Simulation summary

We ran r2SCAN + SOC on NaSnN (space group P6₃mc, no. 186) and found that its spin-splitting energy ΔE (VB) is 29 meV, its CB spin splitting is 0.00 meV and its spin-splitting coefficient α for conduction electrons is 0.17 eV Å.
We ran r2SCAN+U+rVV10 on Rb₃CdCr₂Cl₉ (space group P3̄m1, no. 164) and found that its μ0M is 0.24 T and its degree of spin polarisation at the Fermi energy is 100 %.